Pb$_{2}$BeO$_{3}$ [R32, no. 155] was studied in r2SCAN+rVV10, where its net magnetic moment μ equals 0.00 μB/atom.
Hg [Pm$\bar{3}$n, no. 223] was studied in PBE, where its net magnetic moment μ equals 0.00 μB/atom.
Within r2SCAN+rVV10, AgScSe$_{2}$ [Pccn, no. 56] is found to have a net magnetic moment μ of 0.00 μB/atom.
NaFeS$_{2}$ [I$\bar{4}$2d, no. 122] was studied in PBEsol, where its net magnetic moment μ equals 0.00 μB/atom.
Within r2SCAN, La$_{4}$Co$_{2}$Cu$_{5}$Si$_{8}$ [P$\bar{4}$2m, no. 111] is found to have a net magnetic moment μ of 0.01 μB/atom.
Within vdW-DF3-opt2, LaLuSe$_{3}$ [Cmcm, no. 63] is found to have a net magnetic moment μ of 0.00 μB/atom.
HfRuOsSi [F$\bar{4}$3m, no. 216] was studied in r2SCAN, where its net magnetic moment μ equals 0.00 μB/atom.
Within r2SCAN, V$_{4}$MoC$_{4}$ [I4/m, no. 87] is found to have a net magnetic moment μ of 0.00 μB/atom.
Within PBE, UTcRuGa [F$\bar{4}$3m, no. 216] is found to have a net magnetic moment μ of 0.17 μB/atom.
Within PBE, Hg$_{3}$Se$_{2}$Cl$_{2}$ [I2$_{1}$3, no. 199] is found to have a net magnetic moment μ of 0.00 μB/atom.
Within r2SCAN, Sr2ScRuO6 [P2_1/c, No. 14] is found to have a net magnetic moment μ of 0.00 μB/atom.
Within r2SCAN+rVV10, Cs3SeS2 [P-62m] is found to have a net magnetic moment μ of 0.00 μB/atom.
ZrCoAs [R3m, no. 160] was studied in r2SCAN, where its net magnetic moment μ equals 0.00 μB/atom.
Within r2SCAN, Ca5IrSi2 [Fmmm] is found to have a net magnetic moment μ of 0.00 μB/atom.
Within HSE06+D3, Cr2CCl2 [P-3m1] is found to have a net magnetic moment μ of 0.00 μB/atom.
K$_{3}$Bi [P6$_{3}$/m, no. 176] was studied in r2SCAN+rVV10, where its net magnetic moment μ equals 0.00 μB/atom.